Computed values

| Compound | Symmetry | Method | Result |
|---|---|---|---|
| KRb2OBr | #123 | r2SCAN+rVV10 | E_f -1.48 eV atom⁻¹ |
| CuRuZrSc | #99 | r²SCAN | volume-normalised absorption cross-section of a small spherical particle in water over 400–700 nm 15 μm²/μm³; volume-normalised absorption cross-section of a small spherical particle in water over 700–1350 nm 5.6 μm²/μm³ |
| Co4Hf4Ge7 | #139 | r²SCAN | K_0 174 GPa |
| VS2H | #11 | r2SCAN+rVV10 | minimum H–S interatomic distance 1.37 angstrom; minimum V–S interatomic distance 2.29 angstrom |